First-principles data

Crystal  Case  Functional  Remark  Result
clean rutile-SnO2(110) slab  C atom (in C5H7O2; bonded to 3 H and C; one of 2 alike) of reacted acetylacetone (enol) (split into C5H7O2 (on Sn) and H (on O)), surface coverage 0.78 nm⁻²  r2SCAN+rVV10  other products may be lower  bonded C–H distance 1.09 Å; d_C-C 1.49 Å; height h above the top non-H atom of the adsorbate-free slab 2.3 Å
adsorbate-free Pd(111)  C atom (bonded to 3 H and C) of intact adsorbed acetic acid, surface coverage 0.95 nm⁻²  r2SCAN+rVV10  -  bonded C–H distance 1.09 Å; d_C-C 1.49 Å; height h above the top non-H atom of the adsorbate-free slab 4.6 Å
Ru(0001), with a full layer of H in fcc hollows  C atom (in C16H41HfN4, which has no bond to the surface; bonded to 3 H and C; one of 8 alike) of reacted Hf(NEt2)4 (turned into C16H41HfN4 (with H from the slab, with no bond to the surface)), coverage 0.63 per nm²  r2SCAN+rVV10  other products may be lower  bonded C–H distance 1.09 Å; d_C-C 1.52 Å; height h above the top non-H atom of the adsorbate-free slab 4.0 Å
clean surface of Al2O3 in the amorphous phase  C atom (bonded to 3 H and O) of intact adsorbed MeOH, surface coverage 0.90 nm⁻²  r2SCAN+rVV10  one small patch, and a learned potential made the glass; at best metastable, as a reacted form is lower  bonded C–H distance 1.09 Å; bonded C–O distance 1.45 Å; height h above the top non-H atom of the adsorbate-free slab 1.1 Å
hydroxylated monoclinic (-111) ZrO2 with surface densities of 2.3 × 10¹⁴ cm⁻² terminal OH, 2.3 × 10¹⁴ cm⁻² bridging OH and 2.3 × 10¹⁴ cm⁻² H2O  C atom (in C2H6Ga; bonded to 3 H and Ga; one of 2 alike) of the adsorbed product of the step O-H* + GaMe3 → O-GaMe2* + CH4, surface coverage 0.75 nm⁻²  r2SCAN+rVV10  the product may have lower forms  bonded C–H distance 1.09 Å; bonded C–Ga distance 1.95 Å; height h above the top non-H atom of the adsorbate-free slab 1.6 Å
β-Si3N4(0001) with 6.0 F and 6.0 NH per nm²  C atom (bonded to 3 H and Al; one of 2 alike) of intact adsorbed AlMe2Cl, surface coverage 0.67 nm⁻²  r2SCAN+rVV10  -  bonded C–H distance 1.09 Å; bonded C–Al distance 1.94 Å; height h above the top non-H atom of the adsorbate-free slab 2.5 Å
2×1-reconstructed Si(100) slab with both atoms of every dimer singly Cl-terminated  C atom (in C2H2; bonded to H and C, and to Si of the surface) of reacted C2H2 (turned into C2H2Cl (with Cl from the slab, on Si)), surface coverage 0.85 nm⁻²  r2SCAN+rVV10  other products may be lower  bonded C–H distance 1.09 Å; d_C-C 1.33 Å; interatomic distance of the C-Si bond (adsorbate to substrate) 1.85 Å; height h above the top non-H atom of the adsorbate-free slab -0.1 Å
pristine (101) facet of anatase TiO2  C atom (in C6H14N; bonded to H, N and 2 C; C-N 1.47 Å, C-C 1.53 to 1.54 Å) of the adsorbed product of the step SiH3* → SiH2* + H* (earlier: SiH3(NiPr2) dissociates at its bond to NiPr2), surface coverage 0.86 nm⁻²  r2SCAN+rVV10  the product may have lower forms  bonded C–H distance 1.10 Å; height h above the top non-H atom of the adsorbate-free slab 2.0 Å
TiN(111), with a full layer of NH in the places of the next N  C atom (in C4H12NSi; bonded to 3 H and C; one of 2 alike) of the adsorbed product of the step N-H* + SiH2(NEt2)2 → N-SiH2(NEt2)* + HNEt2, coverage 1.08 per nm²  r2SCAN+rVV10  an idealized termination; the product may have lower forms  bonded C–H distance 1.09 Å; d_C-C 1.53 Å; height h above the top non-H atom of the adsorbate-free slab 4.7 Å
adsorbate-free Rh(111)  C atom (bonded to H and 2 C, and to Rh of the surface; one of 3 alike) of intact adsorbed Pt(MeCp)Me3, surface coverage 1.01 nm⁻²  r2SCAN+rVV10  partly dissociated, with a bond stretched by over 18%  bonded C–H distance 1.08 Å; shortest C–C bond length 1.43 Å; longest C-C bond distance 1.50 Å; interatomic distance of the C-Rh bond (adsorbate to substrate) 2.16 Å; height h above the top non-H atom of the adsorbate-free slab 2.3 Å
adsorbate-free Mo(110)  C atom (bonded to H and C, and to 3 Mo of the surface; one of 2 alike) of intact adsorbed C2H2, surface coverage 0.89 nm⁻²  r2SCAN+rVV10  -  bonded C–H distance 1.10 Å; d_C-C 1.42 Å; shortest C–Mo bond length to the surface 2.15 Å; length of the longest bond from carbon to surface molybdenum 2.30 Å; height h above the top non-H atom of the adsorbate-free slab 1.6 Å
non-crystalline Ta2O5 carrying 4.7 OH per nm² of surface  C atom (in C5H16NSi, which has no bond to the surface; bonded to 3 H and Si; one of 3 alike) of reacted SiMe3(NMe2) (turned into C5H16NSi (with H from the slab, with no bond to the surface)), surface coverage 0.79 nm⁻²  r2SCAN+rVV10  one small patch, and a learned potential made the glass; the surface is metastable, as it has a lower form; other products may be lower  bonded C–H distance 1.09 Å; bonded C–Si distance 1.85 Å; height h above the top non-H atom of the adsorbate-free slab 1.3 Å
amorphous InGaZnO4 with 6.9 OH per nm²  C atom (in C7H12NOZr; bonded to 3 H and N; one of 2 alike) of the adsorbed product of the step O-Zr(C5H5)(NMe2)2* + H2O → O-Zr(C5H5)(NMe2)(OH)* + HNMe2 (earlier: ZrCp(NMe2)3 binds at O-H and loses NMe2 as HNMe2), coverage 0.86 per nm²  r2SCAN+rVV10  one small patch, and a learned potential made the glass; the surface is metastable, as it has a lower form; the product may have lower forms  bonded C–H distance 1.09 Å; bonded C–N distance 1.48 Å; height h above the top non-H atom of the adsorbate-free slab 1.3 Å
bare C54-TiSi2(001)  C atom (in C9H17N2Zr; bonded to H, 2 C and Zr; one of 5 alike) of reacted ZrCp(NMe2)3 (split into C9H17N2Zr (on Si and Ti) and C2H6N (on Ti)), coverage 0.64 per nm²  r2SCAN+rVV10  the thin slab distorts; the surface is metastable, as it has a lower form; other products may be lower  bonded C–H distance 1.08 Å; shortest C–C bond length 1.41 Å; longest C-C bond distance 1.42 Å; bonded C–Zr distance 2.51 Å; height h above the top non-H atom of the adsorbate-free slab 4.5 Å
(101) face of alpha-cristobalite SiO2 carrying 4.9 hydroxyls per square nanometre as single silanols  C atom (in C8H24N4O3Ta; bonded to 2 H, N and O) of the adsorbed product of the step O-Ta(NMe2)4* + O3 → O-Ta(NMe2)3(NMeCH2-OOOH)* (earlier: Ta(NMe2)5 binds at O-H and loses NMe2 as HNMe2), surface coverage 0.61 nm⁻²  r2SCAN+rVV10  the product may have lower forms  bonded C–H distance 1.09 Å; bonded C–N distance 1.43 Å; bonded C–O distance 1.47 Å; height h above the top non-H atom of the adsorbate-free slab 1.4 Å
hydroxylated monoclinic HfO2(-111), with 2.3 terminal OH, 2.3 bridging OH and 2.3 H2O per nm²  C atom (in C9H21O3Ti; bonded to H, O and 2 C; one of 3 alike) of the adsorbed product of the step O-H* + Ti(OiPr)4 → O-Ti(OiPr)3* + iPrOH, coverage 0.76 per nm²  r2SCAN+rVV10  the product may have lower forms  bonded C–H distance 1.10 Å; bonded C–O distance 1.42 Å; d_C-C 1.52 Å; height h above the top non-H atom of the adsorbate-free slab 1.6 Å